First-principles data

Calculations on Ti(CH3CH(CH2)CH3)CpCl2 adsorbed on Al-terminated Al3Ti(110) with RPBE//rev-vdW-DF2 (remark: the same calculation in rev-vdW-DF2 missed its lab check) yield a formation energy (against Ti(s), CH4(g), HCl(g) and H2(g)) of 7.29 eV.

With RPBE//rev-vdW-DF2, we obtain for Ta(N(CH$_{3}$)$_{2}$)2 adsorbed on Al$_{3}$Ta(110) terminated by a plane of Al atoms (remark: the same calculation in rev-vdW-DF2 missed its lab check) a formation energy (against Ta(s), CH4(g), NH3(g) and H2(g)) of 4.69 eV.

With HSE06 hybrid DFT, we obtain for one added water molecule (whole or as two hydroxyls) in amorphous In-Ga oxide (In:Ga = 1:2) (at a site beside a void where it rests at charge 0 as two hydroxyls, with O bonded to Ga at 1.86 Å, Ga at 2.09 Å, and O bonded to Ga at 1.89 Å, Ga at 2.07 Å, Fermi level at the conduction band minimum, against water vapour) (remark: a learned potential made the glass; not checked against measurements, and a related check on crystals missed; without dispersion; one site in one model) a formation energy (charge 0) of -0.91 eV.

With DD-PBE0, we obtain for O_i in a-Ga-Zn-O (Ga:Zn = 1:2) (peroxide-type site, coordination in charge state 0: O_a (Ga 1.89 Å, Zn 1.98 Å), O_b (Zn 1.96 Å, Zn 1.98 Å), Fermi level: CBM, reference: ½O$_{2}$) (remark: a learned potential made the glass; not checked against measurements, and a related check on crystals missed; a single hole may be bound too weakly; one site in one model) a formation energy (charge -1) of -0.92 eV.

Calculations on interstitial H at the interfaces of SiO$_{2}$ on both polar surfaces of GaN (0.1 Å into the amorphous SiO2 from interface 2, the N face, (000-1), of GaN against SiO2, bonded to 1 N at charge +1, bonded to 1 Si at charge -1, Fermi level at the VBM of GaN, against H2 molecules) with HISS (remark: one site in one model; not checked against measurements) yield a formation energy (charge +1) of -3.16 eV and a formation energy (charge -1) of 4.36 eV.

Calculations on Cu_ad on fcc Cu(210) (larger simulation cell, 180 sites, ideal bulk termination) with DFT (PBEsol) (remark: not checked against measurements; this ideal face wouldn't be stable in equilibrium) yield a formation energy (against the bulk) of 0.00 eV.

Calculations on N(CH$_{3}$)$_{2}$ on the mixed aluminum/cobalt-terminated CoAl (110) surface with rev-vdW-DF2 (remark: this method missed its lab check) yield a formation energy (against CH4(g), NH3(g) and H2(g)) of 1.20 eV.

Calculations on surface-bound CHNH on IrSi (011) in the b < a < c axis setting, Si-terminated with rev-vdW-DF2 (remark: this method missed its lab check) yield a formation energy (against CH4(g), NH3(g) and H2(g)) of 0.85 eV.

Calculations on interstitial Cl in amorphous InGaZnO$_{4}$ (cooling rate of 3 × 10¹² K/s) (three-coordinate chloride site when q = -1, r(Zn–Cl) = 2.56 Å, r(In–Cl) = 2.62 and 3.00 Å, E$_{C}$ − E$_{F}$ = 0, ½Cl$_{2}$ reference state) with r2SCAN meta-GGA (remark: a learned potential made the glass; not checked against measurements; one site in one model) yield a formation energy (charge -1) of -0.57 eV.

With DD-PBE0, we obtain for substitutional F on the O site in amorphous In-Ga-O (In:Ga = 1:5) (on a threefold O site with Ga neighbors at 1.85, 1.87 and 1.95 Å in the pristine host, Fermi energy at the conduction band edge, with respect to ½F$_{2}$ and ½O$_{2}$) (remark: a learned potential made the glass; not checked against measurements; one site in one model; may include the glass's own relaxation) a formation energy (charge +1) of 0.23 eV.

With RPBE//rev-vdW-DF2, we obtain for Ir(cyclo[C(CHCH3)CHCHCHCH])(chd) adsorbed on Ir(211) (chd: 1,3-cyclohexadiene) (remark: the same calculation in rev-vdW-DF2 missed its lab check) a formation energy (against Ir(s), CH4(g) and H2(g)) of 13.52 eV.

Calculations on CH$_{3}$CH(CH)NC(CH$_{3}$)NCH(CH$_{2}$)CH$_{3}$/Co(0001) with optB88-vdW//rev-vdW-DF2 (remark: the same calculation in rev-vdW-DF2 missed its lab check) yield a formation energy (against CH4(g), NH3(g) and H2(g)) of 6.75 eV.

Calculations on ScCl adsorbed on Al/Sc-terminated Al3Sc(111) precovered with 12.1 N per nm² (1.16 nm² cell) with r2SCAN+rVV10//rev-vdW-DF2 (remark: the same calculation in rev-vdW-DF2 missed its lab check on clean surfaces; the surface itself rearranges; the layer has a lower arrangement that the search missed; may include a further rebuilding of the surface) yield a formation energy (against Sc(s), HCl(g) and H2(g)) of -5.41 eV and a change in adsorption energy from the clean surface (positive if weaker) of -2.93 eV.

Calculations on ring fragment cyclo[C(CH(CH$_{3}$)$_{2}$)CH$_{2}$CH$_{2}$CH(CH$_{3}$)CH$_{2}$CH$_{2}$] adsorbed on the Ru(0001) facet with rev-vdW-DF2 (remark: this method missed its lab check; some starts fell apart, so it may be short-lived) yield a formation energy (against CH4(g) and H2(g)) of 5.92 eV.

With HSE06 hybrid DFT, we obtain for F interstitial in amorphous In-Ga-Zn-O (In:Ga:Zn = 3:1:1) (site of a twofold-coordinated fluoride anion at charge -1, F–In distances of 2.20 and 2.26 Å, Fermi energy at the conduction band edge, with respect to ½F$_{2}$) (remark: a learned potential made the glass; not checked against measurements; one site in one model) a formation energy (charge -1) of -3.38 eV.

Calculations on interstitial H atom in the vicinity of the a-HfO$_{2}$/a-InGaZnO$_{4}$ interface (site in a-HfO$_{2}$ at 1.3 Å from interface no. 1, bound to 1 O in the +1 state and to 2 Hf in the -1 state, Fermi energy at the a-InGaZnO$_{4}$ valence band edge, vs. H$_{2}$ molecules) with r2SCAN meta-GGA (remark: one site in one model; includes a wider rearrangement of the stack; its depth differs with its charge; not checked against measurements) yield a formation energy (charge -1) of 3.33 eV.

With r2SCAN+rVV10//rev-vdW-DF2, we obtain for HCO(ads) on NbSi$_{2}$(10-12) with Si termination (remark: the same calculation in rev-vdW-DF2 missed its lab check) a formation energy (against CH4(g), H2O(g) and H2(g)) of 1.29 eV.

Calculations on ring-C6 adsorbed on Ru/Si-terminated CsCl-type RuSi(110) (ring-C6: a ring of bare carbon atoms) with rev-vdW-DF2 (remark: this method missed its lab check; the surface itself rearranges) yield a formation energy (against CH4(g) and H2(g)) of 11.62 eV.

With r2SCAN meta-GGA, we obtain for interstitial H near the interface of HfO2/SiO2 on Si0.5Ge0.5(001) strained to Si (3.0 Å into the amorphous SiO2 from interface 2, the first interface of SiO2 with HfO2, bonded to 1 O at charge +1, bonded to 1 Si at charge -1, Fermi level at the VBM of Si0.5Ge0.5, against H2 molecules) (remark: one site in one model; a lower state of another sort isn't counted; not checked against measurements) a formation energy (charge +1) of 1.75 eV.

With r2SCAN meta-GGA, we obtain for interstitial H atom in the vicinity of the a-HfO$_{2}$/a-InGa$_{3}$Zn$_{2}$O$_{8}$ interface (z = 1.4 Å into a-InGa$_{3}$Zn$_{2}$O$_{8}$ (z = 0 at interface 1), nearest bonded atoms 1 O at q = +1, 1 In and 1 Zn at q = -1, ε$_{F}$ = ε$_{VBM}$ of a-InGa$_{3}$Zn$_{2}$O$_{8}$, μ set by molecular H$_{2}$) (remark: one site in one model; not checked against measurements) a formation energy (charge +1) of -2.63 eV.

With HSE06 (relaxed in HSE06), we obtain for interstitial H in amorphous In-Ga-Zn oxide (In:Ga:Zn = 1:1:4) (mean over sites, Fermi level at the conduction band minimum, against ½H2) (remark: a learned potential made the glass; not checked against measurements; some of its traps are shallow in r2SCAN, and may ionise in a larger cell) a formation energy (charge -1) of 0.53 eV.

With RPBE//rev-vdW-DF2, we obtain for CH$_{3}$C(O)$_{2}$CHC(CH$_{3}$)O/Rh(111) (remark: the same calculation in rev-vdW-DF2 missed its lab check) a formation energy (against CH4(g), H2O(g) and H2(g)) of 8.06 eV.

Calculations on interstitial H near the interface of Si3N4 on Si(001) (1.3 Å into the amorphous Si3N4 from interface 2, bonded to 1 N at charge +1, bonded to 1 Si at charge -1, Fermi level at the VBM of Si, against H2 molecules) with r2SCAN meta-GGA (remark: one site in one model; its depth differs with its charge; not checked against measurements) yield a formation energy (charge -1) of 1.22 eV.

Calculations on N(CH$_{3}$)$_{2}$ adsorbed on the silicon-terminated (021) face of the C49 polymorph of TiSi$_{2}$ (a axis shortest, b axis longest) with rev-vdW-DF2 (remark: this method missed its lab check) yield a formation energy (against CH4(g), NH3(g) and H2(g)) of 0.66 eV.

With r2SCAN+rVV10//rev-vdW-DF2, we obtain for Ni(CH3CH(CH2)NC(CH3)NCH(CH3)CH3)(iPr-amd) adsorbed on Al/Ni-terminated NiAl(110) (iPr-amd: N,N'-diisopropylacetamidinate) (remark: the same calculation in rev-vdW-DF2 missed its lab check) a formation energy (against Ni(s), CH4(g), NH3(g) and H2(g)) of 14.12 eV.

With optB88-vdW//rev-vdW-DF2, we obtain for CH3CH2C adsorbed on Si-terminated TiSi(210) (axes b < c < a) (remark: the same calculation in rev-vdW-DF2 missed its lab check) a formation energy (against CH4(g) and H2(g)) of 2.18 eV.

Calculations on CCHCC/Mo(110) with optB88-vdW//rev-vdW-DF2 (remark: the same calculation in rev-vdW-DF2 missed its lab check) yield a formation energy (against CH4(g) and H2(g)) of 3.78 eV.

Calculations on one added water molecule (whole or as two hydroxyls) in amorphous Ga2O3 (at a site beside a void where it rests at charge 0 as two hydroxyls, with O bonded to Ga at 1.92 Å, Ga at 1.94 Å, and O bonded to Ga at 1.88 Å, Ga at 1.95 Å, Fermi level at the conduction band minimum, against water vapour) with HSE06 (relaxed in HSE06) (remark: a learned potential made the glass; not checked against measurements, and a related check on crystals missed; without dispersion; one site in one model) yield a formation energy (charge 0) of -0.24 eV.

With HSE06 hybrid DFT, we obtain for H interstitial in amorphous In-Ga-Zn-O (In:Ga:Zn = 4:2:3) (5-site average, 1 In and 2 Zn neighboring the hydroxyl O, E$_{F}$ = E$_{C}$, ½H$_{2}$ reference) (remark: a learned potential made the glass; not checked against measurements) a formation energy (charge +1) of -0.81 eV.

Calculations on CH3N adsorbed on Al-terminated γ-TiAl(110) with r2SCAN+rVV10//rev-vdW-DF2 (remark: the same calculation in rev-vdW-DF2 missed its lab check; the slab's lower magnetic state isn't used) yield a formation energy (against CH4(g), NH3(g) and H2(g)) of 0.03 eV.

Calculations on O interstitial in amorphous In-Ga-Zn-O (In:Ga:Zn = 4:1:1) (at a site where it rests at charge 0 as a peroxide ion, with O bonded to Ga at 1.89 Å, In at 2.26 Å, and O bonded to Zn at 1.98 Å, In at 2.21 Å, Ga at 2.21 Å, Fermi level at the conduction band minimum, against ½O2) with DD-PBE0 (remark: a learned potential made the glass; not checked against measurements, and a related check on crystals missed; one site in one model; includes a lasting rearrangement of the glass) yield a formation energy (charge -2) of -1.56 eV.

With r2SCAN meta-GGA, we obtain for substitutional F at the O site in a-InGaZnO with In:Ga:Zn = 2:3:1 (O site, originally CN = 3 with r(O–Ga) = 1.84, 1.85 Å and r(O–In) = 2.16 Å, E$_{C}$ − E$_{F}$ = 0, w.r.t. ½F$_{2}$ and ½O$_{2}$) (remark: a learned potential made the glass; not checked against measurements; one site in one model; the ion has left its site, so it's more like an interstitial near a neutral vacancy) a formation energy (charge -1) of 1.19 eV.